Computed values

| crystal | symmetry | case | functional | remark | result |
|---|---|---|---|---|---|
| AlSiCN | Pmn21 | temperature: 300 | r2SCAN | - | κ<sub>L</sub>,c(300 K) from DFT (r2SCAN) + phonon BTE 234.45 W/m-K |
| Rh<sub>3</sub>Y<sub>2</sub>La<sub>2</sub> | I2<sub>1</sub>3 | - | r2SCAN | - | electrical resistivity of a square nanowire 8 nm wide at room temperature (r2SCAN, with any SOC correction) 159.8 uOhm cm; r2SCAN Drude scattering time τ of electrons at room temperature, including any SOC correction 6.3 fs; ρ<sub>ph</sub>(77 K) from Ziman's formula (r2SCAN, with any SOC correction) 29.66 uOhm cm; unscreened free-carrier plasma energy (r2SCAN meta-GGA, any SOC correction included) 2.42 eV; (1/ρ)(dρ/dT) of the phonon-limited resistivity at room temperature in r2SCAN with any SOC correction 0.340 % per K; maximum-to-minimum directional resistivity ratio 1.00 |
| Ga<sub>4</sub>CoSr | Pmma | - | r2SCAN, for the best-conducting or the mean polarisation | above a zero of ε1 at 0.88 eV that is too damped to count | E<sub>pl</sub> of the lowest plasmon mode (best-conducting or average polarization) 13.65 eV |
| Ir<sub>4</sub>CaSi<sub>3</sub> | P4/mmm | - | r2SCAN | - | mean atomic volume 15.9 Å³ per atom |
| fingerite (V<sub>6</sub>Cu<sub>11</sub>O<sub>26</sub>) | - | - | Boltzmann equation in r2SCAN+U | without scattering by spins | maximum-to-minimum directional phonon thermal conductivity ratio at room temperature from r²SCAN+U 1.7; smallest principal value of the r2SCAN+U lattice thermal conductivity tensor at room temperature 1.45 W/m-K; κ<sub>l</sub>,avg (300 K, phonon BTE, r2SCAN+U) 1.97 W/m-K |
| SrAl2S4 | Cccm | - | Boltzmann equation in r2SCAN | - | fraction of the phonon thermal conductivity carried by interband tunneling at room temperature (r2SCAN BTE) 4.00 %; ratio of maximum to minimum directional lattice thermal conductivity at room temperature from the Boltzmann transport equation with the r2SCAN functional 3.62; lattice thermal conductivity along the least conductive direction at room temperature (BTE, r2SCAN) 2.29 W/m-K; ⟨Γ/ω⟩ (phonon BTE, r2SCAN, 300 K) 1.50 %; average lattice thermal conductivity at room temperature from the Boltzmann transport equation with r2SCAN 4.32 W/m-K; r²SCAN κ<sub>l</sub>,avg at room temperature and grain size d = 20 nm 2.24 W/m-K |
| Fe2TiSi | Fm-3m | - | Meep, on r2SCAN+rVV10 with the gap of HSE06 | - | wire grid polarizer contrast ratio at 193 nm 22.6 dB; wire-grid polarizer transmittance at 193 nm 41 % |
| zircon-type VScO<sub>4</sub> | - | temperature: 300, mass of: Sc, mass: 88.9 | Boltzmann equation in r2SCAN, with Sc's mass set to 88.9 | - | Tr(κ<sub>ph</sub>)/3 at room temperature from the phonon Boltzmann equation at the r2SCAN level, with one atomic species assigned a different mass 3.26 W/m-K; maximum directional κ<sub>L</sub> at room temperature from the r2SCAN phonon Boltzmann transport equation with one element's mass modified 3.28 W/m-K; lowest directional κ<sub>L</sub> at room temperature (r2SCAN, phonon BTE, mass of one element altered) 3.22 W/m-K; lattice thermal conductivity anisotropy κ<sub>max</sub>/κ<sub>min</sub> at room temperature with one element's mass changed (BTE, r2SCAN) 1.02; direction-averaged κ<sub>L</sub> at room temperature without isotope scattering (r2SCAN phonon BTE, modified atomic mass for one element) 3.26 W/m-K; mean fractional linewidth ⟨Γ/ω⟩ at room temperature from the phonon BTE (r2SCAN, one element assigned a different mass) 4.12 % |
| HfCaLi<sub>2</sub>F<sub>8</sub> | I-4 | - | r2SCAN+rVV10 | - | total magnetic moment per atom 0.00 μ_B/atom |
| Bi<sub>3</sub>Sn<sub>3</sub>La<sub>2</sub> | Pmmm | - | Meep, on r2SCAN+rVV10 | - | wire grid polarizer contrast ratio at 193 nm 10.4 dB; wire-grid polarizer transmittance at 193 nm 29 % |
| Ta7W5 | P4/mmm | - | r2SCAN | - | formation enthalpy -0.09 eV atom⁻¹ |
| ZrHfSrBaO<sub>6</sub> | F-43m | - | PBE0 | - | formation enthalpy -3.44 eV atom⁻¹ |